DFT results

compound & space group & system & functional & EA [eV] \\
\hline
Rb2PBr5 & I4mm & (100) surface, 11.6 Å film & r2SCAN meta-GGA & 3.3 \\
Cd3Zn2S3Te2 & Cm & (010) facet, 8.3 Å thick layer & AM05 & 3.6 \\
BaCuSbSe3 & P21/m & (010) facet, 4.1 Å thick layer & r2SCAN meta-GGA & 2.8 \\
cesium potassium palladium hydride CsKPdH4 & I-4m2 & (100) facet, 15.2 Å thick layer & HSE06 hybrid DFT & 1.6 \\